Simulation summary

AlN:Sn (P63mc, [Sn] = 3.0×10²¹ cm⁻³, 6.25% of Al sites), periodic array of neutral dopants, at the undoped r2SCAN lattice, no spin-orbit coupling; TASK on r²SCAN geometries (remark: not checked against measurements; its carriers are neither clearly free nor bound); calculated center of gravity of the minority-spin in-gap impurity band relative to the valence-band maximum: 5.15 eV; calculated bottom of the in-gap minority-spin impurity band, measured from the valence band maximum: 4.42 eV; calculated energy from the top of the valence band to the top of the minority-spin impurity band within the bandgap: 5.49 eV; in-gap impurity band (IB) occupancy for minority spin: 1 %; percentage tin character of the dopant-induced in-gap band in the minority spin channel: 32 %; contribution of the atoms neighboring Sn to the minority-spin in-gap impurity band: 54 %
GaAlAs2 (P-4m2) with a substitutional C concentration of 6.8×10²⁰/cm³ (6.25% of Al lattice sites), ordered alloy, periodic array of neutral dopants, at the undoped r2SCAN lattice, no spin-orbit coupling; LAK on r²SCAN geometries (remark: not checked against measurements); calculated center of gravity of the minority-spin in-gap impurity band relative to the valence-band maximum: 1.59 eV; calculated bottom of the in-gap minority-spin impurity band, measured from the valence band maximum: 1.25 eV; calculated energy from the top of the valence band to the top of the minority-spin impurity band within the bandgap: 1.70 eV; in-gap impurity band (IB) occupancy for minority spin: 2 %; percentage carbon character of the dopant-induced in-gap band in the minority spin channel: 20 %; contribution of the atoms neighboring C to the minority-spin in-gap impurity band: 35 %